Simulation summary

r²SCAN gives Sc2Pt4Ga3 [C2/m] a Drude plasma frequency of 3.63 eV, a vF,rms of 5.85 ×10⁵ m/s, a product of resistivity and mean free path of 22.6 ×10⁻¹⁶ Ω m², a ħω_p,min of 2.96 eV, a largest principal plasma frequency of 4.59 eV and a resistivity × MFP along the best axis of 15.4 ×10⁻¹⁶ Ω m². r²SCAN predicts that K₂MoO₆Se [P2₁/c, no. 14] has an electron effective mass me* at 5° to [101̄] of 14 m_0, an electron effective mass me* at 19° to [101] of 21 m_0 and an effective electron mass in the b direction of 24 m_0. r2SCAN+rVV10 predicts that C5H4CuN3O [Pnma] has a ratio of bulk to shear moduli (K/G) of 3.62, a compressional wave velocity of 3.65 km s⁻¹, a shear wave velocity of 1.64 km s⁻¹, a Debye-averaged speed of sound of 1.85 km s⁻¹, a ΘD of 252 K and a minimum phonon thermal conductivity of 0.81 W/m·K. r²SCAN gives CaP₄ (calcium phosphide) [P2₁/c, no. 14] a pressure derivative of the band gap of -43.4 meV/GPa, a computed ∂Eg/∂(ln V) of 2.25 eV, a computed volume deformation potential of the minimum direct band gap of 1.30 eV and a K of 51.8 GPa. r²SCAN predicts that intermetallic VCo₂Pt [P4/mmm, no. 123] has an elastic shear modulus of 133 GPa, a Young's modulus (Y) of 325 GPa, a Poisson ratio of 0.22, a density of 12.2 g/cc, a K of 194 GPa and a universal anisotropic index of 0.55. r²SCAN predicts that intermetallic Sc₆ZnBi₂ [P6̄2m, no. 189] has a dip position in the reflection spectrum of 480 nm and a reflectance R(λ_dip) of 36 %. r²SCAN gives YB (yttrium boride) [P4/mmm, no. 123] a shortest B–B distance of 1.81 Å and an Y–B nearest-neighbor distance of 2.60 Å. r²SCAN gives intermetallic Pd₄Ag₃Au [I4/mmm, no. 139] a (ρλ)_max (worst transport axis) of 11.8 ×10⁻¹⁶ Ω m². r2SCAN+U gives MgCoO₂ (magnesium cobalt oxide) [P2₁/m, no. 11] an effective electron mass in the b direction of 4.4 m_0. r²SCAN gives Sr₃InGaSi₂ (strontium indium gallium silicide) [Imm2, no. 44] a Sr 4d partial density of states at the Fermi level per eV per Sr atom of 0.33, an In 5s partial density of states at the Fermi level per eV per In atom of 0.035, an In 5p partial density of states at the Fermi level per eV per In atom of 0.20, a Ga 4s partial density of states at the Fermi level per eV per Ga atom of 0.036, a Ga 4p partial density of states at the Fermi level per eV per Ga atom of 0.21 and a Si 3p partial density of states at the Fermi level per eV per Si atom of 0.15. r²SCAN predicts that BaSrIn [Pnma] has a mean Bader effective charge QB of Ba of 0.97 e, a mean Bader effective charge QB of Sr of 1.17 e and a mean Bader effective charge QB of In of -2.14 e. r2SCAN+rVV10 gives TlNb2PS10 [Pc] a mean Tl Bader volume of 32.5 Å^3, a mean Nb Bader volume of 12.1 Å^3, a mean P Bader volume of 9.5 Å^3 and a mean S Bader volume of 25.3 Å^3. r²SCAN gives intermetallic TaNb₃W₂Mo₆ [Immm, no. 71] an unscreened Drude plasma frequency ħω_p of 6.80 eV, a smallest principal value of unscreened ħω_p of 6.40 eV, a lowest plasmon frequency of 11.01 eV, a plasmonic figure of merit −ε′/ε″ at 633 nm of 0.11, a solar absorptance αs (opaque) of 33 % and a T_lum (film thickness 10 nm) of 15 %. r2SCAN+rVV10 predicts that C₁₀H₁₄BrN₃O₂ [Cc, no. 9] has an electron occupation of the 2p subshell per carbon atom of 2.7, a C 2p-band center vs. VBM (occupied states) of -5.18 eV, an electron occupation of the 1s subshell per hydrogen atom of 0.6, a H 1s-band center vs. VBM (occupied states) of -6.43 eV, an electron occupation of the 2p subshell per oxygen atom of 5.0 and an O 2p-band center vs. VBM (occupied states) of -4.15 eV. r2SCAN+U shifted to the HSE06 gap predicts that SrLa₃Ti₄O₁₂ (strontium lanthanum titanium oxide) [P1, no. 1] has a computed absorption edge offset above Eg of 0.15 eV, an E_onset (direct absorption, α = 10/μm) of 1.77 eV, a linear absorption coefficient (direct transitions, 589 nm) of 34 per μm and a η_max of an ideal 0.5 μm thick solar cell (direct transitions only) of 25.4 %. r²SCAN predicts that intermetallic V₄Rh₄Pt₅ [I4/m, no. 87] has a mean V Bader volume of 9.2 Å^3, a mean Rh Bader volume of 15.6 Å^3 and a mean Pt Bader volume of 17.0 Å^3.